We ran scalar-relativistic ωB97M-V on an isolated pair of neutral Ne and Cs atoms (lowest electronic state found, relative to the separate atoms) (remark: not checked against measurements) and found that its pair interaction energy at an interatomic distance of 0.2 Å is 9725.3 eV, its pair interaction energy at an interatomic distance of 0.25 Å is 5994.3 eV, its pair interaction energy at an interatomic distance of 0.3 Å is 3982.8 eV, its pair interaction energy at an interatomic distance of 0.4 Å is 1976.9 eV, its pair interaction energy at an interatomic distance of 0.45 Å is 1430.5 eV and its pair interaction energy at an interatomic distance of 0.5 Å is 1059.2 eV.